Q: What does r2SCAN give for an O atom (bonded to 3 In and 1 Ga at 1.91 to 2.21 Å) in a-InGaO (In:Ga = 1:2) (pristine, quenched model 5) (remark: such values missed their lab check; a learned potential made the glass)?
A: The ¹⁷O NMR quadrupolar coupling parameter C_Q is 1.40 MHz and the EFG asymmetry parameter η is 0.79.

Q: What does HSE06 on r2SCAN geometries give for an O atom (bonded to 3 Zn; 3.12 Å from the defect) at interstitial H (charge -1; as H on metal; nearest metals Zn at 1.6 Å, Zn at 1.7 Å, Zn at 3.2 Å, Zn at 3.2 Å and Zn at 3.2 Å) in a-InZnO (In:Zn = 1:2) (remark: such values missed their lab check; a learned potential made the glass; usually not the lowest form at this charge)?
A: The ¹⁷O NMR quadrupolar coupling parameter C_Q is 2.91 MHz.